DFT results

underdense amorphous InGaZnO4 of density 5.53 g/cm³, In atom (with a share of the trapped electrons; neighbours O at 2.09, 2.23, 2.38 and 2.40 Å; nearest metal Zn at 2.65 Å; 1.89 Å from the defect) at an O vacancy (charge 0; the missing O was bonded to 1 In, 1 Ga and 2 Zn; nearest metals In at 1.9 Å, Zn at 2.0 Å, Zn at 2.2 Å, Ga at 2.3 Å and Zn at 3.6 Å)
functional: LAK ΔSCF on r²SCAN geometries
remark: not checked against measurements; a learned potential made the glass
core-level In 3d binding-energy shift (relative to its element's mean in the defect-free film): -0.56 eV